| crystal | system | functional | remark | result |
|---|---|---|---|---|
| O-terminated TiN(111) with 1 ML O on the sites of the next N layer and H on 1/3 of the O atoms | reaction SiMe2(NMe2)2 → SiC6H18N2(H)* (in which the surface's O-H bond parts, with what it took from the surface in brackets; SiMe2(NMe2)2 = bis(dimethylamino)dimethylsilane), 0.93 nm² supercell | r²SCAN+rVV10 | - | final-state (FS) bond length of the new N–H bond 1.10 Å |
| Si3N4 (amorphous, surface NH2: 4.3 nm⁻², surface NH: 4.3 nm⁻²) | etch step (*N)SiF3 + HCl(g) → *NH + SiClF3(g) (HCl breaking the last Si-N back bond; once the site has reacted with 2 HF), Si center with bond distances of 1.58, 1.58 and 1.58 Å to F and 1.67 Å to N before reaction, 1.67 Å bond cleaved, 1.16 nm² simulation cell | r²SCAN+rVV10 | its edge-sharing tetrahedra may be unusually reactive; one patch of a glass that a learned potential made; one site of one small amorphous model; the surface is metastable, as it has a lower form | equilibrium length of the product's new N-H bond 1.01 Å |